Computed values

Task: estimate the SevenNet-0 (machine-learned potential) result for the Ti-Nb-Cu compound Ti3NbCu3 (R3m).
Answer: lowest optical-branch frequency at the BZ center (negative for an imaginary mode) 38.98 cm⁻¹

Q: What does TASK give for As1 Ga1 N3 Sc3 (P3m1) (with the lattice vectors of GaIn3N3As) (remark: doubtful: so small a gap may close between the k-points)?
A: The calculated band gap is 0.05 eV.